| crystal | case | theory | remark | result |
|---|---|---|---|---|
| aqueous oxidation of the Si-Si bond of Si(OH)-Si at a corner of a ten-atom cage cut from silicon and capped with H, as on a (111) face (a cluster model of silicon) by HO2⁻ | 3 further explicit waters, etchant at 1 mol/L, multistep oxidation | ωB97M-V/SMD//B3LYP-D4 | this method missed its lab check | electronic energy of the reactant complex relative to the separated reactants -71.7 kJ/mol; electronic energy of the first transition state relative to the separated reactants (Si-O forms) -37.8 kJ/mol; electronic energy of the intermediate relative to the separated reactants (adduct) -65.4 kJ/mol; electronic energy of the second transition state relative to the separated reactants (Si-O forms, Si-Si breaks, O-O breaks and H transfer) -45.4 kJ/mol; electronic energy of the product complex relative to the separated reactants -573.7 kJ/mol |
| aqueous-phase Ge–H bond breaking induced by HF2⁻ in the GeH2(SiH3)–H cluster representing SiGe | 3 further explicit waters, etchant at 1 mol/L, direct path with no adduct | ωB97M-V/SMD//B3LYP-D4 | this method missed its lab check | electronic energy of the reactant complex relative to the separated reactants -18.2 kJ/mol; electronic energy of the transition state relative to the separated reactants (Ge-F forms, Ge-H breaks and H transfer) 83.3 kJ/mol; electronic energy of the product complex relative to the separated reactants -18.4 kJ/mol |
| Ga–P bond cleavage in Ga(OH)2(H2O)-PH2 (a cluster model of GaP) by HCl in aqueous solution | 3 further explicit waters, etchant at 1 mol/L, its parts already together, a path on which the metal first binds the new group | ωB97M-V/SMD//B3LYP-D4 | this method missed its lab check; includes the metal's uptake of water; the metal may hold too few waters | electronic energy of the reactant complex relative to the separated reactants -90.7 kJ/mol; electronic energy of the first intermediate relative to the separated reactants (with the bond whole and a new group other than water on the metal) -114.0 kJ/mol; electronic energy of the second transition state relative to the separated reactants (3 H transfers) -35.5 kJ/mol; electronic energy of the second intermediate relative to the separated reactants (with the bond whole and a new group other than water on the metal) -90.7 kJ/mol; electronic energy of the third transition state relative to the separated reactants (Ga-P breaks) -92.0 kJ/mol; electronic energy of the product complex relative to the separated reactants -90.7 kJ/mol |
| the aqueous oxidation of the Si-Si bond of Si(SiH3)2(OH)-SiH3 (a cluster model of silicon) by HO2⁻ | no further explicit waters, etchant at 1 mol/L, multistep oxidation | ωB97M-V/SMD//B3LYP-D4 | this method missed its lab check; with so few waters the separated reactants lie too high, so the etchant seems too reactive | electronic energy of the reactant complex relative to the separated reactants -69.7 kJ/mol; electronic energy of the first transition state relative to the separated reactants (Si-O forms and H transfer) -37.5 kJ/mol; electronic energy of the intermediate relative to the separated reactants (adduct) -77.6 kJ/mol; electronic energy of the second transition state relative to the separated reactants (Si-O forms, Si-Si breaks, O-O breaks and H transfer) -68.0 kJ/mol; electronic energy of the product complex relative to the separated reactants -594.9 kJ/mol |